Computed values

| Compound | Case | Theory | Remark | Result |
|---|---|---|---|---|
| amorphous InGaZnO4 | O atom (bonded to 1 Ga and 3 Zn; 3.14 Å from the defect) at interstitial H (charge +1; as a hydroxyl; nearest metals Ga at 2.5 Å, Ga at 2.6 Å, In at 2.6 Å, Ga at 2.9 Å and Zn at 3.1 Å) | LAK on r2SCAN geometries | such values missed their lab check; a learned potential made the glass | quadrupole coupling C_Q of ¹⁷O 3.25 MHz |
| amorphous indium zinc oxide with an atomic In:Zn ratio of 1:1 | O atom (bonded to 2 In and 2 Zn; 3.71 Å from the defect) at an O vacancy (charge 0; the missing O was bonded to 2 In and 1 Zn; nearest metals In at 1.7 Å, Zn at 1.7 Å, In at 1.8 Å, Zn at 3.4 Å and Zn at 3.5 Å) | HSE06 on r2SCAN geometries | such values missed their lab check; a learned potential made the glass | quadrupole coupling C_Q of ¹⁷O -2.07 MHz |
| amorphous indium gallium oxide with an atomic In:Ga ratio of 3:1 | O atom (bonded to 2 In and 1 Ga at 1.84 to 2.11 Å), defect-free, quenched sample 4 | r2SCAN meta-GGA | such values missed their lab check; a learned potential made the glass | quadrupole coupling C_Q of ¹⁷O 4.64 MHz; field-gradient asymmetry η 0.27 |
| amorphous In-Zn oxide (In:Zn = 5:1) | O atom (bonded to 4 In; 3.07 Å from the defect) at interstitial H (charge -1; as H on metal; nearest metals In at 1.9 Å, In at 2.0 Å, In at 2.2 Å, In at 3.2 Å and Zn at 3.3 Å) | LAK on r2SCAN geometries | such values missed their lab check; a learned potential made the glass; usually not the lowest form at this charge | quadrupole coupling C_Q of ¹⁷O 3.01 MHz |